First-principles data

| Crystal | Space group | System | Method | Result |
|---|---|---|---|---|
| Au6Ag | P4/mmm | nickel substitutional on silver (Ni_Ag), 1 in 4 | DFT (PBEsol) | density of states N(E) averaged over approximately EF ± 0.4 eV 0.314 states/eV per atom |
| La2Nb2O5S2 | I4/mmm | - | r2SCAN meta-GGA | density of states N(E) averaged over approximately EF ± 0.4 eV 0.363 states/eV per atom |
| La6YSe8 | I4/mmm | neutral yttrium-on-lanthanum antisite (Y_La), 30-atom cell | r2SCAN meta-GGA | density of states N(E) averaged over approximately EF ± 0.4 eV 0.495 states/eV per atom |
| Ta2W2S3Se5 | P3m1 | neutral selenium-on-sulfur antisite (Se_S) (site 2 of 3), 36-atom cell | rVV10 | density of states N(E) averaged over approximately EF ± 0.4 eV 0.359 states/eV per atom |
| MgLa2Cu3Zn4 | P-4m2 | - | r2SCAN meta-GGA | density of states N(E) averaged over approximately EF ± 0.4 eV 0.688 states/eV per atom |
| LaRh2SiP | I4mm | - | r2SCAN meta-GGA | density of states N(E) averaged over approximately EF ± 0.4 eV 0.509 states/eV per atom |
| V3FePt12 | P4/mmm | gold substitutional on platinum (Au_Pt) (site 2 of 5), 8.33% Au | r2SCAN meta-GGA | density of states N(E) averaged over approximately EF ± 0.4 eV 0.833 states/eV per atom; spin polarization near EF 35.04 %; net spin magnetic moment per cell 8.755 Bohr magnetons; maximum local spin moment 3.595 Bohr magnetons |
| PuZnPd | Imma | - | PBEsol+SOC | density of states N(E) averaged over approximately EF ± 0.4 eV 1.827 states/eV per atom; maximum local spin moment 4.887 Bohr magnetons; magnitude of the largest atomic orbital magnetic moment 2.279 Bohr magnetons |
| Ti2IrAl3 | P6_3/mmc | - | AM05 | density of states N(E) averaged over approximately EF ± 0.4 eV 0.968 states/eV per atom; spin polarization near EF -0.54 %; maximum local spin moment 0.330 Bohr magnetons |
| MnPdNi4 | P-1 | - | HSE06 hybrid DFT | density of states N(E) averaged over approximately EF ± 0.4 eV 0.258 states/eV per atom; spin polarization near EF -24.24 %; maximum local spin moment 3.989 Bohr magnetons |
| Zr6RuTe2 | P31m | selenium substitutional on tellurium (Se_Te), 1 in 6 | r2SCAN meta-GGA | density of states N(E) averaged over approximately EF ± 0.4 eV 0.728 states/eV per atom |
| MgIrGe | P4/nmm | copper substitutional on iridium (Cu_Ir), 1 in 8 | DFT (PBEsol) | density of states N(E) averaged over approximately EF ± 0.4 eV 0.436 states/eV per atom |